First-principles data

crystal & symmetry & system & method & result \\
\hline
NiAs-type scandium monotelluride & - & tin atom occupying a scandium lattice site, 1 in 24 & OFR2 & near-Fermi-level density of states (DOS, window half-width ≈ 0.4 eV) 0.804 states/eV per atom \\
Ru$_{3}$Rh$_{3}$Co & R3m, #160 & - & PBEsol+DMFT & largest long-lived d-shell local moment in the paramagnetic state 0.873 μ_B; largest instantaneous d-shell moment m$_{inst}$ 1.686 μ_B \\
In$_{3}$Al$_{5}$N$_{7}$P & P3m1, #156 & neutral indium antisite on the aluminum site (site 5 of 5), 48-atom cell, from the pure elements & r²SCAN & formation energy E$_{f}$ 1.8 eV \\
ordered PbS$_{0.25}$Se$_{0.5}$Te$_{0.25}$ & R3m, #160 & - & HSE03 & calculated smallest direct gap 0.790 eV \\